crystal & symmetry & theory & volume [Å³ per atom] \\
\hline
Y$_4$SbAs$_2$P & P2/m, #10 & r2SCAN+rVV10 & 25.2 \\